Simulation summary

Within HSE06 hybrid DFT, the (10-10) face of Mg₃Sc₃Pd₂Au intermetallic (P-62m) (18.7-Å-thick slab) is found to have a work function Φ of 3.38 eV.